Simulation summary

NaNbTe2 (P6_3/mmc) by PBEsol => volume 25 Å³ per atom
Cs2HfW(CN)6 (Fm-3m) by r2SCAN => density 4.14 g/cm³, cohesive energy 6.07 eV/atom
KVMoO6 (Cm) by HSE06 => computed least direct gap 4.31 eV
PbSnS2 (Cm) by r2SCAN+rVV10 => volume 25 Å³ per atom
Ba2SrTeO6 (R-3) by TASK => computed excess of the least direct gap over the band gap in TASK 0.10 eV
Bi2MnGaO6 (P1) by r2SCAN+U+rVV10 => formation energy -1.7 eV per atom
Ca2Fe2O5 (Pnma) by r2SCAN+U => formation energy -2.5 eV per atom [measured: formation enthalpy = -511.3 kcal/mol (298 K)]
ScHf3N5 (Cm) by HSE06 => computed band gap 2.2 eV
Ni2PdBr6 (P-31m) by HSE06 => band gap by HSE06 2.14 eV
UMn2Ge2 (I4/mmm) by PBE => formation energy -0.2 eV per atom
LiEuAs (P6_3/mmc) by r2SCAN => formation energy -1.2 eV per atom
Bi2SiO5 (C2/c) by r2SCAN => volume 15 Å³ per atom
KOH·2H2O (I4mm) by HSE06 => computed least direct gap 7.07 eV
EuAsO4 (Cmcm) by r2SCAN => net magnetic moment 1.0 μB per atom
CrSiO3 (Pnma), double counting: following, kelvin: 600 by PBEsol+DMFT at 600 K, paramagnetic => paramagnet's largest lasting local moment along one axis by DMFT 3.9 μB, largest instantaneous local moment along one axis by DMFT 3.96 μB
Cs2CaCrF6 (P4/mmm) by r2SCAN+U => density 4.56 g/cm³, energy above competing phases 53 meV/atom
Se15Br2Cl2 (C2) by r2SCAN+rVV10 => density 4.24 g/cm³, energy above competing phases 31 meV/atom, cohesive energy 2.49 eV/atom
Sc5Pt3 (P6_3/mcm) by r2SCAN => formation energy -1.1 eV per atom
VAsO4 (I41md) by HSE06 => formation energy -1.9 eV per atom
BaDy2O4 (Pnma) by r2SCAN => formation energy -3.6 eV per atom
Ca2SbAs (P2_12_12_1) by r2SCAN => volume 30 Å³ per atom
Ag4IrO4 (I4/m) by r2SCAN => largest atomic moment 1.03 μB, magnetisation 0.00 T, lead of parallel spins over the best other order -94 meV per magnetic atom
K3Mg2F7 (I4/mmm) by r2SCAN => electronic permittivity by r2SCAN 2.00
Rb2AgP (Cmcm) by HSE06 => computed band gap 1.8 eV